At the DFT-PBEsol level, a neutral Nb-on-Ta antisite (site 1 of 2) in Ta3Nb5P8 in P1 (32-atom cell, from the pure elements) shows a defect formation enthalpy ΔH_f of -0.1 eV.
At the DFT (r2SCAN) level, a neutral Sr vacancy in Sr2ScRuO6 in R-3 (30-atom cell, from the pure elements) (remark: not the ground state; doubtful) shows a defect formation enthalpy ΔH_f of 8.5 eV.
According to DFT-PBEsol, a neutral Fe-on-Mn antisite (next to 4 Fe and 8 Mn) in intermetallic CrMn₅Fe₂ in I4/mmm, tetragonal (32-atom simulation cell, with respect to the elemental phases) (remark: doubtful) has a defect formation enthalpy ΔH_f of 0.4 eV.
According to PET-OMat-S (machine-learned potential), a neutral missing Ag atom in sodium yttrium silver selenide NaY₂AgSe₄ in P2/m, monoclinic (32-atom simulation cell, with respect to the elemental phases) has a defect formation enthalpy ΔH_f of 0.2 eV.
According to DFT-PBEsol, a neutral La-on-Ga antisite (12-fold site) in LaAuGa5 in P4/mmm (28-atom cell, from the pure elements) has a defect formation enthalpy ΔH_f of -1.5 eV.
According to SevenNet-l3i5 (machine-learned potential), a neutral missing Zr atom in intermetallic ZrIr₂Cu in P4/mmm, tetragonal (32-atom simulation cell, with respect to the elemental phases) has a defect formation enthalpy ΔH_f of 4.6 eV.
At the r2SCAN+SOC level, a neutral H interstitial in calcium platinum germanide CaPt₄Ge₂ in P4₂/mnm, tetragonal (28-atom simulation cell, with respect to the elemental phases) (remark: doubtful: it includes the strain energy of another functional's geometry) shows a defect formation enthalpy ΔH_f of 0.5 eV.
According to DFT-PBEsol, a neutral In-on-Hf antisite (14-fold site) in intermetallic Hf₆PtIn₂ in P-62m, hexagonal (27-atom simulation cell, with respect to the elemental phases) has a defect formation enthalpy ΔH_f of 0.2 eV.